DFT results

Si at the Σ5 (210)[001] symmetric tilt grain boundary in bcc W, substituting for W, 1.11 solute atoms per nm² by PBEsol+SOC + Landauer transport (remark: the same calculation in r2SCAN missed its lab check on pure metals' clean boundaries; the functionals differ widely on the added resistance; may not be converged) => solute-induced increase in specific grain boundary resistance 0.020 fΩ m², RA 1.61 fΩ m², average probability of electron reflection 56.0 %, Landauer G/A 0.3481 ×10¹⁵ S/m²
O-doped Σ3 (111)[11̄0] coherent twin grain boundary of fcc Ir, substituting for Ir, 1.3 solute atoms per nm² by PBEsol+SOC + Landauer transport (remark: the same calculation in r2SCAN missed its lab check on pure metals' clean boundaries; may not be converged) => solute-induced increase in specific grain boundary resistance 0.118 fΩ m², RA 0.255 fΩ m², average probability of electron reflection 31.6 %, Landauer G/A 1.240 ×10¹⁵ S/m²